compound  symmetry  case  functional  remark  effective mass of electrons [m₀]
Ca2BiInS5  Cmc21  at 4 GPa  N12  -  0.31
monoclinic GeH2I2  No. 12  -  r2SCAN+rVV10  -  0.34
triclinic C3H6N8  No. 2  biaxially strained by +1% in the (001) plane  rVV10  doubtful  4.39
Mg2STe  I-42d  -  PBEsol  -  0.20
C34H16  P21/c  -1.5% biaxial strain in the (001) plane  PBEsol+D3(BJ)  -  1.33
tetragonal Ca3PbSe4  No. 139  -  WC  -  0.16
BeHgCdS3  Imm2  -  PBEsol  -  0.14
orthorhombic Cu2HgSiS2Se2  No. 42  -  PBEsol+D3  -  0.12
orthorhombic Cs2GeClBr3  No. 71  biaxially strained by -1% in the (001) plane  HSE06  -  0.19
triclinic C3H6N10O3  No. 1  under 4 GPa pressure  optB88-vdW  doubtful  4.75
BaGa2Se4  Cccm  +1.5% biaxial strain in the (010) plane  SCAN  -  0.40
tetragonal Mg5SeTe4  No. 82  -  WC  -  0.17
orthorhombic Li2TlGaSe4  No. 39  -  PBEsol  -  0.18
Sn2Pt2S6TeSe  P1  -  r2SCAN+D3(BJ)  doubtful  0.32
triclinic C18H16N2O4  No. 2  -  rVV10  doubtful  2.89
trigonal CsKGe2As2  No. 156  -  MVS  -  0.46
β-CuCNS  No. 160  under uniaxial strain of +1.6% in the [11-20] direction  PBEsol  doubtful  1.44
tetragonal Pb2ZrO4  No. 139  -  vdW-DF  -  0.42
rhombohedral PbIn2SnO6  No. 148  -  LDA  -  0.27
orthorhombic BaGa4O7  No. 31  biaxially strained by -1% in the (001) plane  r2SCAN  -  0.35
trigonal In2AlN3  No. 156  under uniaxial strain of +1.5% in the [0001] direction  LDA  -  0.08
rhombohedral Mg5PbSSe5  No. 146  constrained to the Mg5HgSSe5 lattice  PBEsol  -  0.31
hexagonal NaICl2  No. 194  -  HSE12  -  0.58
orthorhombic Sr2Ta2O7  No. 36  -  r2SCAN  -  0.75
monoclinic KInAs  No. 12  constrained to the RbInAs lattice  r2SCAN  -  0.19
vacancy-ordered double perovskite Rb2SeBr6  -  -  mTASK  -  0.63
C32H22Br2O2  P-1  at 2 GPa  r2SCAN+D3(BJ)  doubtful: two programs disagree under rVV10  3.87
triclinic C16H2Br2F10N4  No. 2  under 4 GPa pressure  LDA  doubtful  4.67
tetragonal Nb9AsO25  No. 85  under uniaxial strain of +3% in the [110] direction  r2SCAN  doubtful  1.14
beta-PbO  -  biaxially strained by +3.6% in the (100) plane  rev-vdW-DF2  -  0.35
chalcopyrite AgGaS2  No. 122  biaxially strained by -0.8% in the (110) plane  r2SCAN  -  0.18
MgBe4SSe4  R3m  -  PBEsol  -  0.37